{"compound": "AlN(0001) with 75% NH2 and 25% NH3 on the top-layer Al sites", "system": "surface N atom (bonded to 2 H, and to C of the adsorbate; accepting an H bond from N, donating an H bond to N; 1.8 Å above the adsorbate-free surface's top heavy atom) beside reacted CO2 (turned into CH2NO2 (with NH2 from the slab, on Al)), at a coverage of 1.00/nm²", "method": "r2SCAN+rVV10", "remark": "the slab has an unscreened polarization field; other products may be lower", "min. N-H bond distance [Å]": 1.01, "length of the longest nitrogen–hydrogen bond [Å]": 1.04, "distance from surface N to the bonded C atom of the adsorbate [Å]": 1.36, "acceptor···H separation in the H bond accepted from N–H [Å]": 2.09, "H···N distance of the donated hydrogen bond [Å]": 1.81}